## gas-phase reaction La(OMe)3 → LaH(OMe)2 + HCHO
transition-state theory on r2SCAN-D4//PBE0-D3(BJ) results
remark: not checked against measurements; the saddle lies below the separated products; a lower saddle may have been missed
log10 of the high-pressure rate constant in s⁻¹ (200 °C): -12.3
log10 of the high-pressure rate constant in s⁻¹ (300 °C): -6.9
log10 of the high-pressure rate constant in s⁻¹ (400 °C): -3.2